DFT results

crystal; space group; method; AFM transition temperature T_N from linear-response Jij [K]
BaCrO3; I4/mcm; r²SCAN linear response, Monte Carlo; 210